First-principles data

Ga3PAs2 (Imm2), (100) surface, 3.9 Å film
functional: HSE06@PBE
calculated smallest direct gap: 2.487 eV

Cd3Zn3Se3Te2S (Cm, no. 8)
functional: GGA-PBEsol
calculated band gap: 0.84 eV